Q: What does CCSD(T)//ωB97X-D3(BJ) give for the TaO2⁻ + H dissociation channel of electron attachment to an isolated TaO2H molecule (remark: not checked against measurements)?
A: The thermochemical threshold at 0 K is 0.61 eV.

Task: estimate the B2GP-PLYP-D3(BJ)//ωB97X-D3(BJ) result for the electron-attachment-induced cleavage of vapor-phase Si3Cl8 into neutral SiCl3SiCl2SiCl2 and the atomic chlorine anion (parent molecule: octachlorotrisilane) (remark: not checked against measurements).
Answer: thermochemical threshold at 0 K 0.98 eV